First-principles data

dissociative electron ionisation of isolated In(OSiH₃) (products: In⁺, SiH₃O, 2 e⁻) was studied in r2SCAN-D4//ωB97X-D3(BJ) (remark: not checked against measurements), where its thermochemical threshold Eth(0 K) equals 10.21 eV. Br atom elimination from BBrI upon gas-phase electron capture to leave the BI⁻ anion was studied in PBE0-D3(BJ)//ωB97X-D3(BJ) (remark: not checked against measurements), where its thermochemical threshold Eth(0 K) equals 2.51 eV. the gas-phase dissociative ionization e⁻ + Rh(NMe2)3 → Rh(NMe2)2 + NMe2⁺ + 2 e⁻ was studied in PBE0-D3(BJ)//ωB97X-D3(BJ) (remark: not checked against measurements; a ground state's spin is unsure; the ion is taken intact, though it has a lower isomer), where its thermochemical threshold Eth(0 K) equals 11.08 eV. the gas-phase dissociative ionization e⁻ + SiMe2F → SiMe2⁺ + F + 2 e⁻ was studied in CCSD(T)//ωB97X-D3(BJ) (remark: not checked against measurements), where its thermochemical threshold Eth(0 K) equals 13.33 eV. the gas-phase dissociative ionization e⁻ + (CH2SiH3)2 → CH2SiH3⁺ (rearranged) + CH2SiH3 + 2 e⁻ (parent molecule: 1,4-disilabutane) was studied in ωB97M-V//ωB97X-D3(BJ) (remark: not checked against measurements), where its thermochemical threshold Eth(0 K) equals 10.40 eV. the gas-phase dissociative electron attachment e⁻ + Ru(CO)4(CNMe) → Ru(CO)3(CNMe)⁻ + CO (CNMe: methyl isocyanide) was studied in r2SCAN-D4//ωB97X-D3(BJ) (remark: not checked against measurements), where its thermochemical threshold Eth(0 K) equals -0.06 eV. the gas-phase dissociative electron attachment e⁻ + CHClBrI → CHBrI⁻ + Cl was studied in r2SCAN-D4//ωB97X-D3(BJ) (remark: not checked against measurements), where its thermochemical threshold Eth(0 K) equals 1.30 eV. Within B2GP-PLYP-D3(BJ)//ωB97X-D3(BJ), the gas-phase dissociative ionization e⁻ + RhCp(thf) → Rh(thf)⁺ + Cp + 2 e⁻ (thf: tetrahydrofuran) (remark: not checked against measurements) is found to have a thermochemical threshold Eth(0 K) of 9.34 eV.